Calculated properties

| crystal | symmetry | functional | result | experiment |
|---|---|---|---|---|
| hexagonal caesium dithionate | P63mc, No. 186 | DFT-r2SCAN | shear modulus 8.3 GPa; Young's modulus 20.9 GPa; Poisson ratio 0.26; density 3.47 g/cm³; hydrostatic bulk modulus 13.1 GPa; universal anisotropy index 0.50 | Cs2S2O6 (hexagonal K1_2, P6322): density = 3.49 g/cm³; Cs2S2O6 (hexagonal): shear modulus = 7.66 GPa (293 K, Hill average of single-crystal constants, optical), bulk modulus = 14.97 GPa (293 K, adiabatic, Hill average of single-crystal constants, optical) |
| hexagonal LaRhSb | P63/mmc, No. 194 | r²SCAN+rVV10 | states at the Fermi level 1.13 per eV per atom | - |